DFT results

Lu6UO12 (R-3) | HISS | calculated min. direct gap: 4.558 eV